DFT results

At the r²SCAN+rVV10 level, ScLa2Tl3S6 in C2/m shows a n(Sc 3d) per atom summed over filled states of 1.6, a n(S 3p) per atom summed over filled states of 4.7 and a normalized first moment of the occupied S 3p projected density of states about the VBM of -2.36 eV.

At the r²SCAN level, baddeleyite-type TiO2 in P21/c shows a hole effective mass at 12° from the normal to the bc plane of 1.0 m_0, a m*h,b of 2.2 m_0 and a hole eff. mass (12° from c) of 2.4 m_0. Experimentally, TiO2 (anatase, I41/amd) has a hole mass of 0.8 m_e (298 K).

According to r²SCAN+U, Pu2BaCl8 in Cm has a normalized first moment of the occupied Cl 3p projected density of states about the VBM of -2.76 eV.

At the r²SCAN shifted to the HSE06 gap level, LaCaNaF6 in P3 shows a RI at 589 nm (polarization ⊥ c) of 1.50 and a nc(589 nm) of 1.51.